First-principles data

We ran r²SCAN+U on RbCrV₂O₇ [P2/c] and found that its largest phonon frequency in the Brillouin zone is 1043 1/cm, its arithmetic mean of the phonon frequencies is 395 1/cm, its Debye temperature Θ_D based on the mean phonon frequency ⟨ω⟩ is 758 K, its widest phononic band gap is 119 1/cm, its energy of zero-point lattice vibrations is 73.5 meV/atom and its heat capacity per unit mass at constant volume and 298 K is 0.570 J/g·K. We ran r2SCAN on CuPS₃ [P4₂/mnm] and found that its largest phonon frequency in the Brillouin zone is 591 1/cm, its zone-center wavenumber ν_LO of the highest longitudinal mode is 591 1/cm, its arithmetic mean of the phonon frequencies is 255 1/cm, its Debye temperature Θ_D based on the mean phonon frequency ⟨ω⟩ is 490 K, its widest phononic band gap is 56 1/cm and its energy of zero-point lattice vibrations is 47.5 meV/atom.